DFT results

An O atom (bonded to 1 In and 2 Zn; 1.46 Å from the defect) at interstitial H (charge -1; as a hydroxyl; nearest metals Ga at 2.3 Å, Zn at 2.5 Å, In at 2.6 Å, In at 2.8 Å and Zn at 2.8 Å) in amorphous In-Ga-Zn-O (In:Ga:Zn = 3:1:2) was studied in DFT (r2SCAN) (remark: not checked against measurements; a learned potential made the glass; it may ionize in a larger cell; metals trap two of the electrons, and in HSE06 such forms are almost never as stable as charge +1; without the cell's charged background, about 0.2 eV higher per unit of positive charge; with the core hole its sign may differ), where its initial-state O 1s core-level shift (CLS) from the mean O binding energy in the defect-free film equals 0.17 eV and its O 1s binding energy shift in the initial-state approximation, relative to the same atom without the defect equals 0.48 eV.